Simulation summary

Task: estimate the r2SCAN+U shifted to the HSE06 gap result for monoclinic FeRb2P2O6 [C2/m, no. 12].
Answer: refractive index n for 589 nm light polarised at 16° to the c axis 1.75, n (E ∥ b, λ = 589 nm) 1.76 and refractive index n at 16° from [100] (λ = 589 nm) 1.76

Q: What does r2SCAN give for CrMn2Ir [P4/mmm] (remark: metallic, and in good metals electrons carry most of the heat)?
A: The bulk/shear modulus ratio is 1.75, the P-wave velocity VP is 5.10 km s⁻¹, the shear wave velocity is 2.90 km s⁻¹, the average speed of sound is 3.23 km s⁻¹, the Debye temperature is 399 K and the minimum lattice thermal conductivity is 1.0 W/mK.

Task: estimate the r2SCAN result for orthorhombic BiAu5 [Cmmm, no. 65].
Answer: imaginary dielectric function ε2 (interband only) at 0.5 eV 73, imaginary dielectric function ε2 (interband only) at 0.75 eV 45, imaginary dielectric function ε2 (interband only) at 1 eV 40, imaginary dielectric function ε2 (interband only) at 1.25 eV 42, imaginary dielectric function ε2 (interband only) at 1.5 eV 37 and imaginary dielectric function ε2 (interband only) at 2 eV 23

Task: estimate the r2SCAN result for hexagonal In3AgLa3Ge2 [P-62m, no. 189].
Answer: heat of formation -0.71 eV/atom

Task: estimate the r2SCAN result for monoclinic PdAg2F8 [C2/m, no. 12].
Answer: magnetization M 0.00 μB/atom

Q: What does r2SCAN+U give for triclinic BaFe2P4O14 [P-1, no. 2]?
A: The mean combined spin moment of each Fe atom and the polarization it induces is 5 μ_B.

Task: estimate the r2SCAN+rVV10 result for triclinic C9H11BO4 [P-1, no. 2].
Answer: effective mass of holes at 5° to the bc-plane normal 5.2 m0 and hole mass mh at 6 degrees from [011] 7.4 m0

Task: estimate the r2SCAN+U result for Mg6CoVO8 [P4/mmm].
Answer: electric field gradient (EFG) Vzz at cobalt nuclei 10.3 ×10²¹ V/m², Co quadrupolar asymmetry parameter ηQ 0.42, abs(CQ) for Co 105 MHz, highest-frequency Co NQR line 22.1 MHz, electric field gradient (EFG) Vzz at vanadium nuclei 0.68 ×10²¹ V/m² and V quadrupolar asymmetry parameter ηQ 0.51